{"formula": "Ru₅AuGa₆", "sg": "Immm, No. 71", "case": "(001) facet, 12.7 Å thick", "xc": "HSE06", "calculated VBM–CBM gap [eV]": 0.00}
{"formula": "Sn₃TeSeS₄", "case": "two-dimensional structure", "xc": "TPSS", "mixing enthalpy ΔH_mix with respect to Sn₃Se₂S₄ and Sn₃Te₂S₄ in the same 2D structure [meV atom⁻¹]": 3.628}
{"formula": "YSb₄Te₇", "sg": "P3̄m1, No. 164", "case": "bismuth at the antimony position (3-fold site), 1 out of 12", "xc": "LDA", "DOS within ~0.4 eV of E_F [states/eV per atom]": 0.385}
{"formula": "BiTeCl", "sg": "P63mc", "case": "sheet, 2 layers", "xc": "PBEsol", "remark": "doubtful", "electron affinity χ [eV]": 4.15}
{"formula": "La₂Fe₃", "sg": "P3̄m1, No. 164", "case": "(101̄0) facet, 10.5 Å thick", "xc": "LDA", "remark": "doubtful: it includes the strain energy of another functional's geometry", "E_surf [J m⁻²]": 1.61}
{"formula": "KCuFCl₂", "sg": "I4/mcm, No. 140", "xc": "HSE06", "remark": "doubtful: it includes the strain energy of another functional's geometry", "E_f [eV atom⁻¹]": -1.45}
{"formula": "In2TiF6", "sg": "C2/m", "xc": "r2SCAN", "remark": "doubtful: it relaxed to a cell whose proportions differ from the given one's by over 8%", "shear sound speed (polycrystalline) [km s⁻¹]": 1.210, "θ_D from elastic constants [K]": 153.4}
{"formula": "Ta₃V₂Ni", "sg": "Cmmm, No. 65", "xc": "PBEsol", "DOS within ~0.4 eV of E_F [states/eV per atom]": 1.167, "ΔH_mix relative to V₅Ni (Cmmm) and Ta₅Ni (Cmmm) [meV atom⁻¹]": -13.22}
{"formula": "MgPb4S2Se3", "sg": "R3m", "case": "(11-20) surface, 6.2 Å film", "xc": "r2SCAN", "remark": "doubtful: the cells may differ in a second way, such as a distortion that only some of them made, so their differences needn't come from the stated change", "calculated lowest direct bandgap [eV]": 0.876}
{"formula": "ZrS₂", "case": "(001)-oriented film, ≈13 Å thick, S → O substitution at the outermost S sites", "xc": "HSE06", "calculated lowest direct bandgap [eV]": 1.335}
{"formula": "Hf₂Se", "case": "(0001)-oriented film, ≈12 Å thick, Hf → Ti substitution at the outermost Hf sites", "xc": "r2SCAN", "vacuum work function [eV]": 3.74}
{"formula": "MnCoSi₂", "sg": "C2/m, No. 12", "xc": "r2SCAN+rVV10", "calculated VBM–CBM gap [eV]": 0.00}
{"formula": "SrMg6Al2", "sg": "P4/mmm", "xc": "HSE06", "DOS within ~0.4 eV of E_F [states/eV per atom]": 0.381}
{"formula": "Pb₄SnSSe₄", "sg": "I4/m, No. 87", "xc": "PET-OMat-S (machine-learned potential)", "min. optical phonon freq. at Γ (imag. as negative) [cm^-1]": -100.0}
{"formula": "SrMg₄Ga₂", "sg": "Cmmm, No. 65", "case": "(100) facet, 9.0 Å thick", "xc": "HSE06", "calculated VBM–CBM gap [eV]": 0.00}
{"formula": "TiPtSi", "sg": "Pnma, No. 62", "case": "niobium at the titanium position, 1 out of 8", "xc": "PET-MAD-S 1.6 (machine-learned potential)", "substitutional energy [eV]": 0.57}
{"formula": "HfPd₅In₄", "sg": "P4/mmm, No. 123", "case": "(110) facet, 4.7 Å thick", "xc": "HISS", "vacuum work function [eV]": 4.39}
{"formula": "Hf₃Mn₈Al", "sg": "P3m1, No. 156", "case": "neutral hafnium vacancy (next to 4 Hf and 12 Mn), supercell of 36 atoms", "xc": "LDA", "remark": "doubtful", "total spin magnetic moment of the cell [μB]": 0.007}
{"formula": "YNiCuSi2", "sg": "I-4m2", "case": "neutral Cu interstitial, 25-atom cell", "xc": "LDA", "DOS within ~0.4 eV of E_F [states/eV per atom]": 0.377}
{"formula": "HfAuAl", "sg": "P6̄m2, No. 187", "case": "(112̄0) facet, 4.4 Å thick", "xc": "MS1", "E_surf [J m⁻²]": 1.71}
{"formula": "BaCuZn2", "sg": "R-3m", "case": "neutral Zn interstitial, 32-atom cell", "xc": "HSE06", "DOS within ~0.4 eV of E_F [states/eV per atom]": 0.468}
{"formula": "CrB-type YGe", "case": "(110) facet, 7.9 Å thick", "xc": "mBEEF", "vacuum work function [eV]": 2.40}
{"formula": "MgSO4", "sg": "I-4", "case": "(100) surface, 5.2 Å film", "xc": "MS-PBEl", "ionization energy [eV]": 8.23}
{"formula": "Li₃HTeO₄", "sg": "P2₁/m, No. 11", "case": "lead at the lithium position (site 1 of 2), 1 out of 12", "xc": "r2SCAN+SOC", "remark": "doubtful: it includes the strain energy of another functional's geometry", "substitutional energy [eV]": 4.55}